DFT results

AlZnLa [Pnma], neutral oxygen interstitial, 24-atom cell, from the pure elements; MACE-MPA-0 (machine-learned potential); E_form: -4.5 eV
BaZn2Bi2 [I4/mmm], neutral Ba vacancy, 25-atom cell, from the pure elements; DFT (PBEsol); E_form: 3.1 eV
Ga3CoLa3Ge2 [P31m], neutral gallium self-interstitial, 27-atom cell, from the pure elements; PET-OMat-S (machine-learned potential); E_form: 0.6 eV
Sc2AsSe [P4/mmm], neutral arsenic-site vacancy, 32-atom cell, from the pure elements; DFT (r2SCAN); E_form: 3.8 eV
Y2CS [R-3m], neutral carbon-site vacancy, 28-atom cell, from the pure elements; PET-OMat-S (machine-learned potential); E_form: 0.8 eV
ordered Hf0.5Zr0.5Ga3 [P4/mmm], neutral gallium-site vacancy (next to 8 Ga and 4 Hf), 32-atom cell, from the pure elements; PET-OMAD-S (machine-learned potential); E_form: 0.4 eV
Mn5Si [P-62m], neutral manganese-site vacancy (next to 10 Mn and 2 Si), 36-atom cell, Mn-rich; DFT (r2SCAN) (remark: doubtful: the reference from which the result counts may be unsound); E_form: 1.8 eV
BaPtAl6 [P4/mmm], neutral Pt interstitial, 32-atom cell, from the pure elements; DFT (PBEsol); E_form: -1.0 eV
Sr2PtAuN [P4/mmm], neutral Sr vacancy, 30-atom cell, from the pure elements; vdW-DF3-opt1 (remark: doubtful: it includes the strain energy of another functional's geometry); E_form: 2.9 eV
Fe2Sr2LiN3 [C2/c], neutral nitrogen-site vacancy (3-fold site), 32-atom cell, from the pure elements; hybrid DFT (HSE06) (remark: doubtful: it includes the strain energy of another functional's geometry); E_form: 2.8 eV
V3N2 [R-3c], neutral vanadium-site vacancy, 40-atom cell, V-rich; DFT (r2SCAN); E_form: 2.1 eV
Al6PAsSb4 [P1], neutral P interstitial, 48-atom cell, from the pure elements; N12; E_form: 1.8 eV